Calculated properties

DFT (r2SCAN) gives diffusion of the pair of substitutional B and a vacancy on Si sites along the coincidence interface of tetragonal MoSi2(110) with Ta-terminated WC-type TaN(0001) (lattices matched 4:9 by surface cells, in-plane rotation 0.1°, TaN lattice strained to fit by 2.8% and 2.5%) (remark: this method missed its lab check; an idealized interface) a segregation energy from the same defect in bulk MoSi2 (negative if bound) of -2.62 eV.